DFT results

Tl2ZnSiTe4 in #121; BEEF-vdW; average volume per atom: 33.0 Å³/atom
CuIn2SnBi in #156, on the lattice of AuIn2SnBi; HSE06 (remark: without LO-TO splitting); highest-frequency Γ mode without LO–TO splitting: 132 cm-1
Y3PBi2 in #164; MS-PBEl; density of electronic states g(E) within roughly 0.2 eV on either side of the Fermi level: 0.199 states/eV per atom
Cd2Au3Si in #166; SevenNet-0 (machine-learned potential) (remark: doubtful: it relaxed to a cell whose proportions differ from the given one's by over 8%); softest optical mode frequency at q = 0 (negative if unstable): -37.82 cm-1
Os2B3 in P63/mmc; SCAN; formation energy per atom: -0.21 eV per atom
CsCdP in #129; r²SCAN (remark: without LO-TO splitting); highest-frequency Γ mode without LO–TO splitting: 244 cm-1
Ni2GeO6 in #12; LDA+U; average electron effective mass: 1.32 m₀
CoMo3 in #71, +1% uniaxial strain along [001]; HSE06; density of electronic states g(E) within roughly 0.2 eV on either side of the Fermi level: 0.523 states/eV per atom; spin polarisation near the Fermi level: 0.86 %; max. atomic spin moment m_s: 2.135 μ_B
WAs2 in #187; BEEF-vdW; K_0: 102 GPa
Ga2AsSb in #8; r2SCANh; calculated electronic band gap: 0.82 eV; vs experimental value: GaAs0.5Sb0.5 (alloy, F-43m): band gap = 0.81 eV
Co2FeCu7 in #6; r²SCAN; density of electronic states g(E) within roughly 0.4 eV on either side of the Fermi level: 0.477 states/eV per atom; spin polarisation near the Fermi level: -43.52 %; highest phonon frequency at q = 0 for the cell used in the calculation: 289.6 cm-1; max. atomic spin moment m_s: 2.985 μ_B
MgFe2O3 in #12, at 3 GPa; N12 (remark: not the ground state); net magnetic moment μ: 0.00 Bohr magnetons per atom
Rb2Au2SeS in #38; r²SCAN; highest phonon frequency at q = 0 for the cell used in the calculation: 321.8 cm-1
LaZrCo2Si2 in P-3m1; HSE06; average volume per atom: 17.5 Å³/atom
Rb2P3N3 in #69; r²SCAN; average volume per atom: 25.4 Å³/atom
CaAg2Si2 in I4/mmm; LDA; average volume per atom: 18.0 Å³/atom